reaction Cu(iPr-amd)* → Cu* + iPr-amd* on Cu(111), iPr-amd: N,N'-diisopropylacetamidinate; optB88-vdW//rev-vdW-DF2 (remark: the same calculation in rev-vdW-DF2 missed its lab check); forward activation barrier from the adsorbed reactant 0.40 eV; transition-state energy relative to the gas-phase reactant -2.72 eV
a-InGaZnO (In:Ga:Zn = 1:1:2) with one O atom replaced by N, O site, pre-defect bonds 1.92/1.95 Å to Zn and 2.11 Å to In, E$_F$ = E$_C$, vs. ½N$_2$ and ½O$_2$; HSE06 (relaxed in HSE06) (remark: a learned potential made the glass; not checked against measurements, and a related check on crystals missed; one site in one model); E$_{form}$, charge state 0 4.67 eV; E$_{form}$, charge state -1 3.89 eV
reaction Rh(acac)(cod)* + O* → Rh(cod)* + CH3C(O)2CHC(CH3)O* on Rh(211), acac: acetylacetonate, cod: 1,5-cyclooctadiene; r2SCAN+rVV10//rev-vdW-DF2 (remark: the same calculation in rev-vdW-DF2 missed its lab check; a lower path, on which other bonds change too, may exist; only an estimate, as no saddle converged; the slab's lower magnetic state isn't used); ΔE‡ from the separately adsorbed reactants 1.73 eV
CsCl-type AgZn, r2SCAN-relaxed structure; LAK + Boltzmann transport with a constant mean free path (remark: not checked against measurements); transverse orbital magnetoresistance ratio averaged over three axes for field times mean free path of 100 T nm 0.55 %; transverse orbital magnetoresistance ratio averaged over three axes for field times mean free path of 1000 T nm 15 %; relative resistivity change from orbital motion in a longitudinal magnetic field, averaged over three axes at Bℓ = 100 T nm 0.15 %; relative resistivity change from orbital motion in a longitudinal magnetic field, averaged over three axes at Bℓ = 1000 T nm 6.2 %
elementary step HfCl$_4$* → HfCl$_3$* + Cl* on the Si-terminated (210) surface of HfSi (cell with b < c < a); r2SCAN+rVV10//rev-vdW-DF2 (remark: this method puts whole depositions too far uphill); reaction energy E$_{rxn}$, non-interacting separate adsorbates 0.07 eV
gaseous CF2=CFCH=CH2, name: 1,1,2-trifluoro-1,3-butadiene; ωB97X-D3(BJ); zero-point vibrational energy 1.720 eV
amorphous In-Ga-Zn oxide (In:Ga:Zn = 5:1:6), O atom (bonded to 2 In and 1 Zn; 3.83 Å from the defect) at interstitial H (charge -1; as H on metal; nearest metals Zn at 1.7 Å, In at 2.0 Å, In at 2.6 Å, Zn at 3.0 Å and Ga at 3.1 Å); HSE06 on r2SCAN geometries (remark: such values missed their lab check; a learned potential made the glass; usually not the lowest form at this charge); ¹⁷O quadrupole coupling C_Q (eQV_zz/h) 5.97 MHz
a-Si$_3$N$_4$ with 4.3 NH$_2$/nm² and 4.3 NH/nm², reaction Ru(tmm)(CO)3 → Ru(tmm)(CO)2* + CO (Ru(tmm)(CO)3 = tricarbonyl(trimethylenemethane)ruthenium) at a full inhibitor layer of benzenethiol (bound by PhSH + NH2* → C6H5S* + NH3; 3.4 per nm²), 1.16 nm² surface unit cell, gas-phase pressure of 10 Pa; transition-state theory on r2SCAN+rVV10 (remark: not checked against measurements; a higher saddle may lie on the way; from a constrained structure, not a true saddle; its edge-sharing tetrahedra may be unusually reactive; one patch of a glass that a learned potential made; the slab has a lower form; with estimated vibrations); log10 of the net rate per site in s⁻¹ at 150 °C, for this reaction in the absence of competing ones -31.8; log10 of the net rate per site in s⁻¹ at 250 °C, for this reaction in the absence of competing ones -25.8; log10 of the net rate per site in s⁻¹ at 350 °C, for this reaction in the absence of competing ones -21.6
bare Ru(0001), full inhibitor layer of dichlorodimethylsilane (bound by SiMe2Cl2 → SiC2H5Cl2* + ½ H2), 1.57 nm² cell, 2.5 molecules per nm²; r2SCAN+rVV10 (remark: a denser layer of further products may form; a molecule has in effect broken); average Si-Ru distance in the surface bonds 2.29 Å; average C-Ru distance in the surface bonds 2.24 Å; average Cl-Ru distance in the surface bonds 2.62 Å; mean Bader charge of the largest adsorbed fragment of a molecule -0.46 e; supercell dipole moment change from the uninhibited surface, positive when the positive end points to the vacuum 1.26 e Å
gas-phase reaction Hf(N(CH3)2)3Cp → HfH(N(CH3)2)2Cp + CH3NCH2; rev-vdW-DF2//PBE0-D3(BJ) (remark: the same calculation in ωB97M-V missed its lab check on main-group barriers); activation enthalpy at 298 K (one step) 181.6 kJ mol⁻¹
LaNi$_4$Si in Cmmm, structure optimized with r2SCAN, axes chosen so that b > a > c; DFT (r2SCAN); ballistic conductance per unit area across the (001) plane 0.606 ×10¹⁵ S/m²; ballistic conductance per unit area across the (100) plane 0.500 ×10¹⁵ S/m²; ballistic conductance per unit area across the (010) plane 0.672 ×10¹⁵ S/m²; ballistic conductance per unit area across the (110) plane 0.561 ×10¹⁵ S/m²; ballistic conductance per unit area across the (101) plane 0.566 ×10¹⁵ S/m²; ballistic conductance per unit area across the (011) plane 0.644 ×10¹⁵ S/m²
chromium–rhenium neutral-atom pair in isolation, ΔE = E$_{pair}$ − ΣE_atom, lowest electronic state identified; scalar-relativistic PBE0 (remark: not checked against measurements); two-body interaction energy at 0.7 Å separation 674.3 eV; two-body interaction energy at 0.8 Å separation 376.0 eV; two-body interaction energy at 0.9 Å separation 214.6 eV